Simulation summary

Formula & System & Theory & Remark & Core-level Al 2p3/2 binding-energy shift (relative to the substrate's own line) [eV] \\
\hline
hydroxyl-terminated α-Al2O3(0001) at a bridging OH coverage of 15.3 nm⁻² & Al atom (in AlBr; bonded to Br, and to 3 O of the surface) of the adsorbed product of the step O-H* + O-AlBr2* → (O)2AlBr* + HBr (earlier: AlBr3 monomer binds at O-H and loses Br as HBr), adsorbed at a surface density of 0.73 × 10¹⁴ per cm² & HSE06 ΔSCF on r2SCAN+rVV10 geometries & its lab check passed, but had no case like this; the product may have lower forms & 0.40 \\